Computed values

Calculations on SmOBr (P4/nmm, No. 129) with HSEsol yield a highest spin magnetic moment among all atomic sites of 4.917 μ_B.
Calculations on TiAg (Pmma, No. 51) with PBEsol+SOC (remark: doubtful: the result may owe much to the strain of another method's geometry) yield a highest spin magnetic moment among all atomic sites of 0.818 μ_B.
With AM05+U, we obtain for USTe (P4/nmm) a highest spin magnetic moment among all atomic sites of 2.197 μ_B.
Calculations on GdAsO4 (I41/amd) with optB88-vdW+U+SOC yield a highest spin magnetic moment among all atomic sites of 6.795 μ_B and a maximum absolute local orbital moment of 0.009 μ_B.
With rSCAN, we obtain for Sr₂MnZnO₂S₂ (P3m1, No. 156) a highest spin magnetic moment among all atomic sites of 4.267 μ_B.
With DFT-HSE06, we obtain for MoBO4 (I-4) a highest spin magnetic moment among all atomic sites of 0.822 μ_B.
Calculations on LaPrS₂Cl₂ (P4mm, No. 99) (superlattice with 1/1 periodicity) with M06-SX yield a highest spin magnetic moment among all atomic sites of 1.906 μ_B.
With DFT-HSE06, we obtain for ZrMnCoPb (F4̄3m, No. 216) (remark: not the ground state) a highest spin magnetic moment among all atomic sites of 3.920 μ_B.